freestanding (010)-oriented ZrO2 thin film 6 cation layers thick, cut from the ferroelectric orthorhombic Pca2_1 phase, polar axis along c, 4 H2O adsorbed on each surface per 27 Å² cell by r²SCAN+rVV10 (remark: not checked against measurements) → surface stress f along the 5.08 Å cell axis (f > 0 for tension) -2.31 N/m, surface stress perpendicular to the 5.08 Å cell edge (tensile positive) -1.66 N/m, magnitude of the shear component of the surface stress along the 5.08 Å axis 0.00 N/m